Simulation summary

optB88-vdW//rev-vdW-DF2 gives *AlH(CH3)2 + *TiCl4 → *AlH(CH3)2Cl + *TiCl3 on Al-terminated Al3Ti(110) (remark: this method puts whole depositions too far uphill) a reaction energy with each species adsorbed separately of 0.29 eV.
DFT (r2SCAN) gives an In atom (bonded to 6 O; 3.69 Å from the defect) at an O vacancy (charge 0; the missing O was bonded to 1 In, 1 Ga and 2 Zn; nearest metals In at 1.5 Å, Zn at 2.2 Å, Zn at 2.3 Å, Ga at 2.7 Å and Zn at 3.5 Å) in amorphous phase of In-Ga-Zn-O with 1:1:2 cation stoichiometry (remark: such values missed their lab check, which had only other elements; a learned potential made the glass) a C_Q(¹¹⁵In) of 235 MHz and a quadrupolar asymmetry parameter η_Q of 0.52.
harmonic transition-state theory on rev-vdW-DF2 gives the reaction SiIN(CH3)2* → SiN(CH3)2* + I* on Si-terminated ZrSi2(021) (axes c < a < b) (remark: this method missed its lab check on barriers) a log₁₀ of the forward rate constant k_f (s⁻¹) at 200 °C of 10.9, a log₁₀ of the forward rate constant k_f (s⁻¹) at 300 °C of 11.2, a log₁₀ of the forward rate constant k_f (s⁻¹) at 400 °C of 11.4 and a log10 of the backward rate constant in site⁻¹ s⁻¹ at 300 °C and unit coverages of 3.0.
transition-state theory with Eckart tunneling on r2SCAN-D4//ωB97X-D3(BJ) gives the gas-phase oxidative addition Ru(C2H5)Cp(CO) + Si2H6 → Ru(C2H5)(SiH3)2Cp(CO) (remark: the same calculation in ωB97M-V missed its lab check on rates; may be far slower at low pressure) a log10 rate constant (cm3 molecule-1 s-1, 100 °C, high-P limit) of -20.6, a log10 rate constant (cm3 molecule-1 s-1, 200 °C, high-P limit) of -19.4, a log10 rate constant (cm3 molecule-1 s-1, 300 °C, high-P limit) of -18.5 and a log10 rate constant (cm3 molecule-1 s-1, 400 °C, high-P limit) of -17.9.
DFT (r2SCAN) gives magnesium on the cadmium sublattice at the Cd-core 30° Shockley partial dislocation in cadmium telluride in F-43m, No. 216 (Burgers vector 1/6⟨112⟩, line along ⟨110⟩, glide plane (111), core structure: glide set, unreconstructed, one defect per 18.5 Å of line) (remark: this method missed its lab check in Si) a segregation energy to the dislocation with E_F at VBM + 0.36 eV, sign chosen so that positive means attraction of 0.01 eV and a segregation energy to the dislocation with E_F at VBM + 1.12 eV, sign chosen so that positive means attraction of 0.01 eV.
transition-state theory on r2SCAN+rVV10 predicts that the reaction O-H* + HfCpCl3 → O-HfCl3* + CpH (HfCpCl3 = trichloro(cyclopentadienyl)hafnium) at a full inhibitor layer of (dimethylamino)trimethylsilane (bound by SiMe3(NMe2) + H* → SiC3H9* + C2H7N; 2.5 per nm²) on amorphous HfO2 surface bearing 6.7 OH groups per nm² (surface cell area 1.19 nm², p = 10 Pa) (remark: not checked against measurements; one patch of a glass that a learned potential made; with estimated vibrations) has a base-10 logarithm of the per-site net rate in s⁻¹ at 150 °C, assuming no competing reactions of -12.4, a base-10 logarithm of the per-site net rate in s⁻¹ at 250 °C, assuming no competing reactions of -10.4 and a base-10 logarithm of the per-site net rate in s⁻¹ at 350 °C, assuming no competing reactions of -9.0.
RPBE//rev-vdW-DF2 gives CH3NCH2(a) → CH3NCH(a) + H(a) on the Al-terminated (100) face of RuAl (remark: not checked against measurements) a reaction energy with each species adsorbed separately of -0.02 eV.
DFT (PBEsol) gives Lu-doped, O-deficient anatase TiO2 (2 Lu_Ti + 1 V_O in 8 f.u.) (space group P1, lowest-energy configuration sampled, fully relaxed at zero pressure, a ≤ b in the parent anatase frame, single domain, strain held fixed, 0 K) (remark: the same calculation in r2SCAN+rVV10 missed its lab check; the anatase cell is probably only metastable; the anatase cell is partly reconstructed) a min. principal dielectric constant (static) of 15.1, an intermediate principal static dielectric constant of 21.5 and a static dielectric constant κ along the highest-permittivity principal axis of 24.2.
HSE06 on r2SCAN geometries predicts that an O atom (bonded to 2 In and 2 Zn; 3.96 Å from the defect) at interstitial H (charge +1; as a hydroxyl; nearest metals Zn at 2.5 Å, In at 2.6 Å, Ga at 2.6 Å, In at 2.7 Å and In at 3.0 Å) in amorphous phase of In-Ga-Zn-O with 4:1:1 cation stoichiometry (remark: such values missed their lab check; a learned potential made the glass) has a ¹⁷O QCC (C_Q) of -2.44 MHz.
rev-vdW-DF2 gives solid Ru(C10H14)(C10H8) (C10H14 has SMILES CC1=CCC2C=CCC1C2, C10H8 has SMILES c1ccc2ccccc2c1) (molecular crystal, space group P21/c, Z = 4 in the primitive cell) (remark: this method missed its lab check on differences between like compounds; this functional's sublimation energies depend on the pseudopotentials) a ΔE_sub (static, no vibrations) of 128.0 kJ mol⁻¹, a subl. enthalpy (298 K, ΔE_static − 2RT approximation) of 123.0 kJ mol⁻¹, a negative of the intermolecular contribution to the lattice energy (−U_inter) of 131.0 kJ mol⁻¹ and a molecular relaxation energy (gas-phase minimum minus isolated molecule at its crystal geometry) of -3.0 kJ mol⁻¹.
DD-r2SCAN predicts that the point defect Ir_Si in beta-silicon nitride (lowest-energy structure taken separately for each charge) (remark: the spin is unsure; not checked against measurements) has a charge-state -1 relaxation volume, Fermi level pinned to the valence band edge of 8.8 Å³ and a relaxation volume at charge -1, Fermi level at the bottom of the conduction band of 6.5 Å³.
CCSD(T)//ωB97X-D3(BJ) gives the gas-phase dissociation MoO2Et → MoO2 + C2H5 (remark: not checked against measurements; some of this molecule's thresholds have a large triples correction) a bond cleavage energy at 0 K of 3.16 eV.
DFT (r2SCAN) predicts that N on O's site in amorphous In2O3 (at an O site originally bonded to In at 2.06 Å, In at 2.13 Å, In at 2.21 Å, In at 2.44 Å) (remark: a learned potential made the glass; not checked against measurements, and a related check on crystals missed; one site in one model; in a larger cell the conduction band may take its electrons) has an E(+/−) - E_VBM of 0.64 eV.
DFT (r2SCAN) gives an unsupported 1.13-nm-thick nanosheet with (110) faces, made of cobalt disilicide in Fm-3m, No. 225 (6 atomic layers thick, top surface covered by an ordered oxygen overlayer at 5 atoms nm⁻², T = 300 K, current ∥ [1-10], from atomic-sphere projections) a proportion of the total ballistic conductance G_bal on the Co and Si atoms of plane 6 from the top of 17.2 %.
ωB97M-V/SMD//B3LYP-D4 gives the aqueous cleavage of the Si-Si bond of Si(OSiH3)(SiH3)2-SiH3 (a cluster model of silicon under its native oxide) by HF (3 additional explicit water molecules, 1 M etchant, associative mechanism) (remark: this method missed its lab check; the change with temperature is unreliable) a ΔG‡(80 °C, largest rise from reactants or any earlier minimum) of 107.3 kJ mol⁻¹ and a log₁₀(k_TST/s⁻¹) per bond (80 °C, [etchant] = 1 M) of -3.0.
ωB97M-V/SMD//B3LYP-D4 predicts that the neutral hydrolysis of the Si-N bond in the silicon oxynitride cluster model Si(NHSiH3)(OSiH3)(OH)-NHSiH3 in water (extra explicit H2O: 3, medium: pure water, path: associative, not the lowest found) (remark: this method missed its lab check; ωB97M-V's Si-N barriers are far below those from measured etch rates) has a ΔG‡(25 °C, largest rise from reactants or any earlier minimum) of 86.7 kJ mol⁻¹.